Calculated properties

CsInHfF6 (space group P312, no. 149) by DFT-r2SCAN => volume 23.5 Å³/atom
K2NiSb2 (space group Cmcm, no. 63) by r²SCAN+rVV10 shifted to the HSE06 gap => computed onset above band gap 0.47 eV, onset of direct absorption at 10 per μm 1.62 eV
AgAl5 (space group P-3m1, no. 164) by DFT-r2SCAN => reflectance (450 nm) 87 %, reflectance (550 nm) 86 %, reflectance (633 nm) 84 %, reflectance (650 nm) 83 %
AcFeN3 (space group C2/m, no. 12) by DFT-r2SCAN => electrons per atom (filled shells, Fe 3d) 6.5, band centre from the valence band top (filled shells, Fe 3d) -2.33 eV, electrons per atom (filled shells, Ac 6d) 1.4, band centre from the valence band top (filled shells, Ac 6d) -3.38 eV, electrons per atom (filled shells, Ac 5f) 0.4, band centre from the valence band top (filled shells, Ac 5f) -3.33 eV